1. Sr3ZrTiRuO9 (P3m1): r²SCAN density of states N(E) averaged over approximately EF ± 0.4 eV 0.161 states/eV per atom, spin polarization near the Fermi level -99.16 %, max. atomic spin moment ms 1.113 Bohr magnetons
2. MgTi2O4 (Fd-3m), +2% biaxial strain in the (001) plane: LDA density of states N(E) averaged over approximately EF ± 0.4 eV 0.605 states/eV per atom, max. atomic spin moment ms 0.000 Bohr magnetons
3. orthorhombic NiPtGe (Pmn2_1, orthorhombic): GGA-PBEsol density of states N(E) averaged over approximately EF ± 0.4 eV 0.261 states/eV per atom
4. trigonal Co9WTaTi (P3m1, trigonal), +2.4% uniaxial strain along [0001], other dimensions held: r²SCAN density of states N(E) averaged over approximately EF ± 0.4 eV 0.864 states/eV per atom, uniaxial stress σ (positive in tension) 11.64 GPa
5. Pt2SSe3 (P21/m), -1.5% uniaxial strain along [001], other dimensions held: PBE+D3(BJ) density of states N(E) averaged over approximately EF ± 0.4 eV 0.222 states/eV per atom, strain energy per atom 2.749 meV atom⁻¹, uniaxial stress σ (positive in tension) -3.020 GPa
6. trigonal Ge5C7 (P3m1, trigonal): PW91 density of states N(E) averaged over approximately EF ± 0.4 eV 0.144 states/eV per atom
7. GaIn2B3Sb6 (P3m1): r²SCAN density of states N(E) averaged over approximately EF ± 0.4 eV 0.200 states/eV per atom
8. orthorhombic Al8Cu3Pt (C222, orthorhombic), -1.5% biaxial strain in the (001) plane: LDA density of states N(E) averaged over approximately EF ± 0.4 eV 0.340 states/eV per atom